DFT results

Cd2ZnSe3 [Imm2], (010) surface by HSE06, as a correction to r2SCAN+rVV10 => E_vac − E_VBM (HSE06) 6.17 eV, E_vac − E_CBM (HSE06, most stable face) 4.39 eV
MgHg2Se3 [Cc], (010) surface by HSE06, as a correction to r2SCAN+rVV10 => E_vac − E_VBM (HSE06) 6.20 eV, E_vac − E_CBM (HSE06, most stable face) 5.15 eV
NaLi2AsO4 [Pmn2_1], (010) surface plane by HSE06, as a correction to r2SCAN+rVV10 => E_vac − E_VBM (HSE06) 7.61 eV, HSE06 electron affinity 1.42 eV
Cu2HgSiTe2Se2 [C2], (210) surface by HSE06, as a correction to r2SCAN+rVV10 => E_vac − E_VBM (HSE06) 5.35 eV, HSE06 electron affinity 4.51 eV